Simulation summary

formula	symmetry	method	result
Fe₄Pd₅	No. 193	DFT-r2SCAN	Fe 3d orbital occupancy per atom 6.5; Fe 3d-band center vs. E_F (occupied states) -3.43 eV; Pd 4d orbital occupancy per atom 9.4; Pd 4d-band center vs. E_F (occupied states) -3.40 eV
MnIr₆In₅	No. 65	DFT-r2SCAN	In 5p orbital occupancy per atom 2.2; In 5p-band center vs. E_F (occupied states) -4.80 eV
HfZr₄Ge₄	No. 92	DFT-r2SCAN	Ge 4p orbital occupancy per atom 3.0; Ge 4p-band center vs. E_F (occupied states) -2.97 eV
Fe₄Ir₅Ga	No. 123	DFT-r2SCAN	Ga 4p orbital occupancy per atom 2.3; Ga 4p-band center vs. E_F (occupied states) -5.48 eV